First-principles data

When hcp Fe in P63/mmc (+3% uniaxial strain along [1-100]) is calculated with DFT (r2SCAN), the avg. transverse strain ε_T is -0.639 %.
When ordered K0.5Na0.5SrCl3 in R3, #146 ([11-20] axis strained uniaxially by +2.25%) is calculated with hybrid DFT (HSE06), the avg. transverse strain ε_T is -0.820 %.
We ran DFT (r2SCAN) on IrPtNi2Al4 in I4mm (+3% uniaxial strain along [110]) and found that its avg. transverse strain ε_T is -1.346 %.
When Hf3B2N in P-3m1, #164 ([0001] axis strained uniaxially by -1.2%) is calculated with DFT (r2SCAN), the avg. transverse strain ε_T is 0.299 %.
When IrIn2 in Fddd (-2.25% uniaxial strain along [100]) is calculated with DFT (r2SCAN), the avg. transverse strain ε_T is 0.783 %.
We ran DFT (r2SCAN) on ordered InP0.8Sb0.2 in I-4m2, #119 ([001] axis strained uniaxially by +1.5%) and found that its avg. transverse strain ε_T is -0.513 %.
When K2HgSiTe4 in I-42m (+1.5% uniaxial strain along [001]) is calculated with hybrid DFT (HSE06), the avg. transverse strain ε_T is -0.247 %.
When Hf6CoSe2 in P-62m (+0.8% uniaxial strain along [1-100]) is calculated with DFT (r2SCAN), the avg. transverse strain ε_T is -0.230 %.
We ran DFT (r2SCAN) on VZnGa2 in I-4m2, #119 ([001] axis strained uniaxially by +1.2%) and found that its avg. transverse strain ε_T is -0.183 %.
We ran rVV10 on C4H5NO4Se in P-1, #2 ([010] axis strained uniaxially by +1.6%) (remark: doubtful: a label or description may not fit the structure that was computed) and found that its avg. transverse strain ε_T is -0.658 %.
When LaZn3Al in I4mm, #107 ([110] axis strained uniaxially by +0.8%) is calculated with DFT (r2SCAN), the avg. transverse strain ε_T is -0.230 %.
When Mn2GeSe4 in I-42m, #121 ([001] axis strained uniaxially by -1.6%) is calculated with DFT (PBEsol), the avg. transverse strain ε_T is 1.008 %.
When UCoAl4 in P-62m (+2% uniaxial strain along [0001]) is calculated with DFT (PBEsol), the avg. transverse strain ε_T is -0.545 %.
We ran DFT (r2SCAN) on Na2Sc2As2O in I4/mmm, #139 ([001] axis strained uniaxially by +3.6%) and found that its avg. transverse strain ε_T is -0.280 %.
We ran DFT (PBEsol) on ordered Fe3Sn0.5Si0.5 in P4/mmm, #123 ([110] axis strained uniaxially by +1.2%) and found that its avg. transverse strain ε_T is -0.529 %.
We ran r2SCAN+rVV10 on CdTeMoO6 in P-421m, #113 ([110] axis strained uniaxially by +1%) and found that its avg. transverse strain ε_T is -0.300 %.